First-principles data

Hf-Fe compound Hf2Fe7 in C2/m, No. 12, (010) surface by r²SCAN → E_surf 2.48 J m-2
Sr24Hf5SnO36 in P-3, (01-11) surface by r²SCAN → E_surf 1.04 J m-2
AgZn2AlTe4 (silver zinc aluminum telluride) in I-4, No. 82 by r²SCAN+rVV10 → total magnetic moment per atom 0.00 μB/atom
Hf2Ni3Rh3 in Pmmm by r²SCAN → maximum local magnetic moment 0.55 μ_B, net magnetization 0.19 T, magnitude of the spin polarization at the Fermi level 41 %, min(E_non-FM) − EFM 36 meV per magnetic atom
Ag18FeN6Se5O18 in P3, (0001) surface by r²SCAN → E_surf 0.47 J m-2
Y4In2O (yttrium indium oxide) in I4/mmm, No. 139 by r²SCAN, harmonic → frequency of the lowest-lying optic mode at the Brillouin-zone centre (r²SCAN, imaginary taken as negative) 56 1/cm, highest optical phonon frequency at the Gamma point calculated with r2SCAN without LO/TO splitting 410 1/cm, lowest wavenumber of the cell-doubling phonons calculated with r2SCAN (negative if imaginary) 20 1/cm, r2SCAN most negative phonon frequency (0 if no imaginary modes) 0 1/cm, max. phonon freq. (r2SCAN) 450 1/cm, avg. phonon freq. (DFT, r2SCAN) 148 1/cm
forsterite (Mg2SiO4) by r²SCANh → total magnetic moment per atom 0.00 μB/atom
Ca2MgSi2O7 in P-42_1m, No. 113 by r²SCAN → enthalpy of formation -3.22 eV atom⁻¹; vs experimental value: formation enthalpy = -3876.9 kJ/mol (298 K)
BaMg28CdZn2O32 in I4/mmm, No. 139 by r²SCANh → enthalpy of formation -2.73 eV atom⁻¹
LaGdO2 in R-3m, (0001) surface, slab: large by the study of adsorption in HSE06+D4 (starting from r²SCAN's structures) → E_ads of CO (HSE06+D4) -2.70 eV
V-Co-Pt compound VCoPt2 in P4/mmm, No. 123 by r²SCAN → total magnetic moment per atom 0.03 μB/atom
LiY4Zn3 in I4/mmm, (114) surface by r²SCAN → E_surf 1.10 J m-2
Th-Cu-Al compound ThCu4Al8 in I4/mmm, No. 139, (100) surface by r²SCAN → adsorption energy of intact H2 (r²SCAN) -0.17 eV
AgHg7Cd24Se32 in P-43m by r²SCAN+rVV10 → mass per unit volume 6.15 g/cm^3, energy above the lowest-energy combination of other phases 21 meV per atom, cohesive energy per atom 2.55 eV atom⁻¹, DOS(EF) 0.22 per eV per atom
LiSb3O8(110) surface in C2/c, No. 15 by r²SCAN → E_surf 1.18 J m-2
Nb6RuPd in Pm-3, (110) surface by r²SCAN → work function φ 3.91 eV